Calculations on the reaction SiH4 → SiH3* + H* (dissociative adsorption) on bare TiN film surface, (100) orientation (1.16 nm² surface cell) with r2SCAN+rVV10 (remark: its electronic state is in doubt) yield a transition-state interatomic distance of the Si–H bond broken in the reaction of 3.18 Å and a lower bound on the imaginary vibrational wavenumber of the transition state of 335 cm^-1. Calculations on the reaction C3H9Si* + H2 → C3H10Si + H* at a full inhibitor layer of (dimethylamino)trimethylsilane (bound by SiMe3(NMe2) + H* → SiC3H9* + C2H7N; 2.7 per nm²) on amorphous MoO3 slab with a surface OH density of 4.1 per nm², modeling the native oxide on molybdenum (1.46 nm² supercell) with r2SCAN+rVV10 (remark: one patch of a glass that a learned potential made) yield a Si–H separation at the saddle point for the bond that forms of 1.79 Å, a H–O separation at the saddle point for the bond that forms of 1.09 Å, a H-H distance at the transition state, for a bond that the reaction breaks of 1.16 Å, a Si–O separation at the saddle point for the bond that breaks of 1.97 Å and a lower bound on the magnitude of the imaginary vibrational frequency at the transition state of 624 cm^-1.